Simulation summary

compound  case  functional  remark  ¹⁷O C_Q [MHz]
amorphous InGaZnO4 of low density (5.24 g/cm³)  O atom (bonded to 2 In and 1 Ga at 1.85 to 2.14 Å), defect-free, quenched sample 4  HSE06 on r²SCAN geometries  such values missed their lab check; a learned potential made the glass; the sign means little, as η is near 1  -3.50